Calculated properties

When Ti2AgC (space group P-3m1, #164) is calculated with PBEsol, the magnetic moment per atom is 0.00 μB per atom.